Ti2FeIr2CuGa2 (I222)
functional: PBEsol
volume per atom: 13.4 Å3/atom

Ir-Cu-Mg-Ga compound IrCuMgGa (I-4m2)
functional: r2SCAN
DOS within ~0.2 eV of EF: 0.329 states/eV per atom
Fermi velocity averaged over the Fermi surface: 7.695 10⁵ m/s

Zn3SSe2 (P3m1)
functional: PET-OMAD-S+D3(BJ) (machine-learned potential)
formation enthalpy: -0.68 eV atom⁻¹

MgCuZn2O4 (magnesium copper zinc oxide) (I-42m), 2 GPa
functional: PBEsol
DOS within ~0.2 eV of EF: 0.629 states/eV per atom
DOS spin polarization near EF: -95.04 %
largest on-site spin moment: 0.559 μB